{"compound": "galena (PbS)", "space_group": "Fm-3m, cubic", "system": "(110) slab, film thickness 12.5 Å", "observed": "PbS (Fm-3m): electron affinity 4.6 eV (300 K)", "method": "DFT (r2SCAN)", "conduction band minimum below the vacuum level [eV]": 3.25}
{"compound": "Ca2AsH", "space_group": "P4/nmm, tetragonal", "system": "(100) slab, film thickness 8.7 Å", "method": "DFT-LDA", "conduction band minimum below the vacuum level [eV]": 2.07}
{"compound": "BaLa2SnO6", "space_group": "P21/c, monoclinic", "system": "(001) slab, film thickness 17.4 Å", "method": "HISS", "conduction band minimum below the vacuum level [eV]": 0.77}
{"compound": "KNaLaNbO5", "space_group": "P4/nmm", "system": "(100) surface, 11.5 Å film", "method": "MS0", "conduction band minimum below the vacuum level [eV]": 0.91}
{"compound": "MgAg2GeS4", "space_group": "I-4, tetragonal", "system": "(100) slab, film thickness 14.1 Å", "method": "HISS", "conduction band minimum below the vacuum level [eV]": 4.44}
{"compound": "SnGeO3", "space_group": "R-3, rhombohedral", "system": "two-dimensional crystal, number of layers: 1", "method": "DFT (r2SCAN)", "conduction band minimum below the vacuum level [eV]": 1.67}
{"compound": "BiAlO3", "space_group": "Pnma, orthorhombic", "system": "(100) slab, film thickness 5.4 Å", "method": "DFT (r2SCAN)", "conduction band minimum below the vacuum level [eV]": 1.98}
{"compound": "Ba2HgSb2", "space_group": "Cmc21, orthorhombic", "system": "(100) slab, film thickness 7.3 Å", "method": "DFT (PBEsol)", "conduction band minimum below the vacuum level [eV]": 3.12}
{"compound": "Cd2ZnSe3", "space_group": "Cmc21, orthorhombic", "system": "(110) slab, film thickness 12.3 Å", "method": "PBEsol+D3", "conduction band minimum below the vacuum level [eV]": 4.41}
{"compound": "CdAt2", "space_group": "R-3m, rhombohedral", "system": "two-dimensional crystal, 2 layers thick", "method": "rVV10", "conduction band minimum below the vacuum level [eV]": 4.46}
{"compound": "GaSBr", "space_group": "Pmn21", "system": "sheet, 3 layers", "method": "PBEsol+D3(BJ)", "conduction band minimum below the vacuum level [eV]": 4.40}
{"compound": "Ga2Al3PAs4", "space_group": "R3m, rhombohedral", "system": "(11-20) slab, film thickness 8.0 Å", "method": "DFT (PBEsol)", "conduction band minimum below the vacuum level [eV]": 4.28}